monoclinic Sc$_6$AsP$_2$Te$_3$ (space group C2/m, No. 12) / DFT-r2SCAN / reflectance dip wavelength: 480 nm / dip reflectivity R$_{dip}$: 31 %
rhombohedral La$_8$P$_3$OTe$_4$ (space group R$\bar{3}$m, No. 166) / r2SCAN+rVV10 / reflectance dip wavelength: 700 nm / dip reflectivity R$_{dip}$: 13 %
tetragonal CaNiGe (space group P4/nmm, No. 129) / DFT-r2SCAN / reflectance dip wavelength: 440 nm / dip reflectivity R$_{dip}$: 36 %
hexagonal Ca$_3$PdGa$_3$Sn$_2$ (space group P$\bar{6}$2m, No. 189) / DFT-r2SCAN / reflectance dip wavelength: 410 nm / dip reflectivity R$_{dip}$: 49 %
rhombohedral Y$_2$Mg$_3$Zn$_3$ (space group R3m, No. 160) / DFT-r2SCAN / reflectance dip wavelength: 630 nm / dip reflectivity R$_{dip}$: 45 %
Ca2IrCuN (space group P4/mmm) / DFT-r2SCAN / reflectance dip wavelength: 550 nm / dip reflectivity R$_{dip}$: 51 %
Sc3GaCN (space group P-3m1) / DFT-r2SCAN / reflectance dip wavelength: 420 nm / dip reflectivity R$_{dip}$: 29 %
orthorhombic Cs$_2$BiTe$_3$ (space group Cmcm, No. 63) / r2SCAN+rVV10 / reflectance dip wavelength: 530 nm / dip reflectivity R$_{dip}$: 24 %
tetragonal ZnGaSb$_2$ (space group I$\bar{4}$2d, No. 122) / r2SCAN+rVV10 / reflectance dip wavelength: 620 nm / dip reflectivity R$_{dip}$: 12 %
tetragonal KCrCl$_2$F (space group P4/mmm, No. 123) / r2SCAN+U / reflectance dip wavelength: 480 nm / dip reflectivity R$_{dip}$: 4 %
orthorhombic RhZn$_6$ (space group Cmmm, No. 65) / DFT-r2SCAN / reflectance dip wavelength: 580 nm / dip reflectivity R$_{dip}$: 48 %
Sc3Cu2Ga4 (space group C2/m) / DFT-r2SCAN / reflectance dip wavelength: 410 nm / dip reflectivity R$_{dip}$: 43 %
tetragonal NbCuIn (space group I4mm, No. 107) / DFT-r2SCAN / reflectance dip wavelength: 570 nm / dip reflectivity R$_{dip}$: 47 %
tetragonal BaAu$_2$SnSb (space group I$\bar{4}$m2, No. 119) / r2SCAN+rVV10 / reflectance dip wavelength: 440 nm / dip reflectivity R$_{dip}$: 41 %
monoclinic Ca$_5$Au$_2$Sb$_5$ (space group C2/m, No. 12) / r2SCAN+rVV10 / reflectance dip wavelength: 630 nm / dip reflectivity R$_{dip}$: 40 %
tetragonal PtAuIn$_4$ (space group P4/mmm, No. 123) / DFT-r2SCAN / reflectance dip wavelength: 550 nm / dip reflectivity R$_{dip}$: 48 %